AM05 gives Lu4 N1 O3 [Pm3̄m] a density of states N(E) averaged over approximately E_F ± 0.4 eV of 0.310 states/eV per atom.

SG4 predicts that ordered Sc₀.₅Ga₀.₅N(010) surface [Cm] (5.1 Å thick) has an electron affinity χ of 2.65 eV.

PET-OMat-S (machine-learned potential) gives intermetallic IrIn₂ [Fm3̄m] (remark: without LO-TO splitting) a highest phonon wavenumber at q = 0 (without LO–TO splitting) of 137 cm^-1.

hybrid DFT (HSE06) gives CdZn4O5 [Imm2] a theoretical maximum bandgap in the neighbourhood of the Fermi energy of 1.950 eV and a theoretical energy gap between occupied and unoccupied states of 1.950 eV.

HLE16 gives yttrium scandium niobium oxide (YScNb₂O₈) [I4̄] an electron band mass of 7.30 m₀.

optPBE-vdW predicts that W2CoRh [P1] has a density of states N(E) averaged over approximately E_F ± 0.4 eV of 0.840 states/eV per atom.

DFT (r2SCAN) gives the (110) surface of Ca4Ga2N [I41/amd] (8.4 Å film) a density of states N(E) averaged over approximately E_F ± 0.2 eV of 0.358 states/eV per atom.

HSE12s predicts that a neutral S vacancy (site 1 of 4) in Zr2NbMoS8 [Imm2] (24-atom cell) has a density of states N(E) averaged over approximately E_F ± 0.4 eV of 0.321 states/eV per atom.

DFT (LDA) gives Al2B6N5P3 [P3m1] (remark: doubtful: it includes the strain energy of another functional's geometry) an E_f of -0.71 eV atom⁻¹.

N12 predicts that ordered Zr₃Sn₀.₅Ge₀.₅Si [Amm2] has a volume of 19.3 A^3/atom.

MACE-MPA-0 (machine-learned potential) predicts that ordered LaZnSi₀.₇₅Ge₀.₂₅ [C2] has a K_0 of 69 GPa.

DFT-PBEsol gives a (001) slab of chromium silver sulfide (Cr₂AgS₄) [C2/m] (5.3 Å thick) a surface energy σ of 0.73 J/m².

HSE06+BSE gives a (112̄0) slab of sodium beryllium phosphide (NaBeP) [P6̄m2] (3.7 Å thick) a lowest direct exciton binding energy of 1.168 eV.

hybrid DFT (HSE06) predicts that ordered Zr₀.₅Ti₀.₅NiGe(112̄0) surface [R3m] (4.0 Å thick) has a VBM depth below vacuum of 4.19 eV.

DFT (r2SCAN) predicts that intermetallic CoPt₃(101̄0) surface [R3̄m] (7.8 Å thick) has a density of states N(E) averaged over approximately E_F ± 0.2 eV of 0.983 states/eV per atom, a spin polarisation near the Fermi level of -25.78 % and a maximum site-projected spin moment of 2.326 Bohr magnetons.

r2SCAN+D4 predicts that a neutral Te vacancy (site 1 of 2) in Sb4Te2Se [C2/m] (42-atom cell, from the pure elements) (remark: doubtful: it includes the strain energy of another functional's geometry) has a formation energy of 1.71 eV.